Calculated properties

| formula | space group | theory | formation energy [eV per atom] | experimental value |
|---|---|---|---|---|
| Co$_{6}$Fe$_{6}$KGe$_{6}$ | P$\bar{6}$, hexagonal | DFT-r2SCAN | -0.02 | - |
| Sn$_{2}$OsCoNb$_{2}$ | I$\bar{4}$2d, tetragonal | DFT-PBEsol | -0.16 | - |
| Nb$_{4}$Ta$_{6}$Ac$_{5}$Cs$_{5}$O$_{35}$ | P4, tetragonal | DFT-r2SCAN | -3.19 | - |
| CoPd2 | P-3m1 | DFT-r2SCAN | 0.01 | - |
| Os$_{3}$Zr$_{3}$SiP$_{2}$ | P$\bar{6}$2m, hexagonal | DFT-PBEsol | -1.02 | - |
| La$_{2}$SrTeO$_{7}$ | Cmcm, orthorhombic | DFT-HSE06 | -2.63 | - |
| Ta$_{24}$Tl$_{3}$S$_{16}$ | P$\bar{1}$, triclinic | DFT-r2SCAN | -0.78 | - |
| In$_{4}$Ra$_{3}$Se$_{5}$ | P$\bar{3}$m1, trigonal | r2SCAN+rVV10 | -1.28 | - |
| Pd$_{13}$MgCa$_{2}$Si$_{2}$ | R3m, rhombohedral | DFT-r2SCAN | -0.57 | - |
| WAs$_{2}$O$_{7}$ | P1, triclinic | r2SCAN+U | -1.66 | - |
| SiC | P-3m1 | DFT-r2SCAN | -0.22 | SiC (cubic, beta, F-43m): formation enthalpy -0.338 eV/atom (298.15 K) |
| HfRbAsS | P4/nmm, tetragonal | DFT-r2SCAN | -1.32 | - |
| ZnNa$_{2}$O$_{2}$ | P2$_{1}$/c, monoclinic | DFT-r2SCAN | -1.54 | ZnNa2O2 (phase not stated): formation enthalpy -188 kcal/mol (298 K) |
| SnHgAg$_{2}$Se$_{2}$S$_{2}$ | C2, monoclinic | r2SCAN+rVV10 | -0.28 | - |
| AlZn$_{2}$Zr | P4/mmm, tetragonal | DFT-PBEsol | -0.42 | - |
| PbSc$_{3}$B$_{5}$ | R$\bar{3}$m, rhombohedral | DFT-r2SCAN | -0.74 | - |
| Ga$_{3}$Ni$_{4}$Ge$_{4}$ | R3m, rhombohedral | DFT-r2SCAN | -0.25 | - |
| Re$_{5}$WZr$_{3}$ | Cmcm, orthorhombic | DFT-r2SCAN | -0.37 | - |
| Mo$_{6}$NpS$_{8}$ | R$\bar{3}$, rhombohedral | DFT-r2SCAN | -1.05 | - |
| Mg$_{3}$TeSe$_{2}$ | Cmcm, orthorhombic | r2SCAN+rVV10 | -1.28 | - |
| SnTi$_{2}$O$_{6}$ | P4$_{2}$/mnm, tetragonal | DFT-r2SCAN | -2.80 | - |
| Sn$_{9}$PtCs$_{4}$ | P2/c, monoclinic | r2SCAN+rVV10 | -0.33 | - |
| Zr$_{2}$Y$_{2}$LuCsN$_{6}$ | P$\bar{3}$m1, trigonal | DFT-PBEsol | -1.61 | - |
| MgNaSbO$_{4}$ | Pbcn, orthorhombic | DFT-r2SCAN | -2.11 | - |